First-principles data

r2SCAN+rVV10 predicts that a single Os atom adsorbed on monolayer MoS2 has a shortest distance to an S atom at the most stable adsorption site of 2.21 Å, a vertical adatom height in the most favourable adsorption site, referenced to the clean surface's outermost atom of 1.12 Å, a Bader charge at the preferred adsorption site of 0.40 e and an absolute Hirshfeld spin moment of the adatom at its most stable site of 1.11 Bohr magnetons.